Simulation summary

LaPt2B (space group P6222) by r2SCAN meta-GGA => electron phonon coupling lambda 0.31, three lowest branches share of lambda 23 %, superconducting temperature 0.00 K, superconducting temperature anisotropic 0.00 K, Sommerfeld coefficient with phonon enhancement 3.3 mJ/(K² mol of formula units), states of both spins at Fermi level 0.26 per eV per atom